Calculated properties

According to r2SCAN-L, Pt<sub>2</sub>S<sub>2</sub>Se<sub>4</sub>V (space group No. 156) (NM calculation) has an average DOS within approximately ±0.4 eV of the Fermi level of 0.421 states/eV per atom.